PBEsol gives the band of the skeletal bend at B bonded to two Cl and Si (mixed with the skeletal bend at Si bonded to B and three Si; motion of the slab's own bonds; one mode per cell) at the reacting site after the step Si-H* + BCl3 → Si-BCl2* + HCl on H-saturated Si(100)-2×1 (two H per dimer, one on each Si) (cell area 1.2 nm²) (remark: the product may have lower forms; less sure, as it couples to atoms that were held) a harmonic vibrational frequency of 411 cm-1.

HSE06 at r²SCAN's lattice gives interstitial C in alpha-quartz SiO2 in P3221 (charge -1, C1 symmetry, local vibrational mode: the 2nd highest of 2, an asymmetric Si-C-Si stretch, in a phonon gap) (remark: its lab check passed, but had no case like this) a harmonic frequency of 1023 cm-1.